Q: What does HSEsol give for BaMnWO6 [P312, trigonal]?
A: The net magnetic moment is 0.33 μB per atom.

Q: What does PBEsol give for Ni2SiO4 [Fd-3m, cubic] (-1.6% (110) biaxial strain)?
A: The net magnetic moment is 0.57 μB per atom.

Task: estimate the LDA result for Co3Ga2Ge [Cmmm].
Answer: net magnetic moment 0.23 μB per atom

Q: What does rSCAN give for Na2MnSnBr6 [R3]?
A: The net magnetic moment is 0.50 μB per atom.